{"compound": "orthorhombic MgO6Pt3", "space_group": "Cmmm", "method": "r2SCAN+U", "modulus of rigidity [GPa]": 78, "elastic modulus (E) [GPa]": 209}
{"compound": "CuPt-ordered InSb0.5As0.5", "method": "r²SCAN", "modulus of rigidity [GPa]": 25, "elastic modulus (E) [GPa]": 63}
{"compound": "tetragonal ordered In0.5Al0.5N", "space_group": "I-42d", "method": "r²SCAN", "modulus of rigidity [GPa]": 89, "elastic modulus (E) [GPa]": 228}
{"compound": "triclinic Ag2Cr2O7", "space_group": "P-1", "method": "r²SCAN", "modulus of rigidity [GPa]": 14, "elastic modulus (E) [GPa]": 39}